Crystal  System  Functional  Remark  Shortest bond from adsorbate Ti to surface Ti [Å]  Shortest bond from adsorbate C to surface Ti [Å]  Shortest bond from adsorbate Cl to surface Ti [Å]  Ti-C bond length within the adsorbate [Å]  Longest C-H bond length within the adsorbate [Å]  Longest Ti-Cl bond length within the adsorbate [Å]
Ti(CH3)Cl3 adsorbed on Al-terminated Al3Ti(110) precovered with 17.9 Ti per nm²  1.4 nm² cell  rev-vdW-DF2  the surface itself rearranges; the program warned about an electronic state; the layer rearranges into a lower form than its reference; it may split as it lands  2.65  2.21  2.35  2.43  1.12  2.61